Within PBEsol, PbMgSeTe (R3m, No. 160) (remark: without LO-TO splitting) is found to have a highest Γ-point phonon frequency of 202 1/cm.

CaLa$_2$Te$_3$ (P$\bar{3}$m1, No. 164) (+5.4% shear strain between [0001] and [1-100]) was studied in PBEsol, where its density of states within about 0.2 eV of the Fermi energy equals 0.486 states/eV per atom, its strain energy equals 13.64 meV/atom and its shear stress τ equals 2.555 GPa.

Within PBEsol, lithium aluminum telluride (P$\bar{3}$m1, No. 164) is found to have a C$_{13}$ of 18.53 GPa, a C$_{33}$ of 57.67 GPa, a C$_{44}$ of 18.13 GPa, a Voigt-Reuss-Hill Poisson ratio ν$_{VRH}$ of 0.261, an aggregate compressional wave velocity V$_P$ of 3.753 km/s and a v$_t$ (polycrystal) of 2.136 km/s.

Within r²SCAN+SOC, CuHg$_2$AlSe$_4$ (I$\bar{4}$2m, No. 121) is found to have an enthalpy of formation of -0.5 eV per atom.

PdRh$_3$ (P$\bar{6}$m2, No. 187) was studied in r2SCAN, where its mass per unit volume equals 12.25 g cm⁻³, its mean nearest-neighbor separation equals 2.673 Å, its lattice parameter along the a axis equals 2.712 Å, its cell length c equals 8.829 Å and its average distance from the Pd site to its 12 nearest neighbors equals 2.733 Å.

PbCu$_2$O$_3$ (Cmmm, No. 65) was studied in MACE-MPA-0 (machine-learned potential), where its incompressibility equals 81 GPa.

Be$_3$HgS$_4$ (P$\bar{4}$3m, No. 215) was studied in CAM-B3LYP, where its theoretical energy gap equals 6.2 eV.

Within PET-OMAD-S (machine-learned potential), ordered W$_{0.75}$Mo$_{0.25}$ (Immm, No. 71) is found to have an enthalpy of formation of 0.0 eV per atom.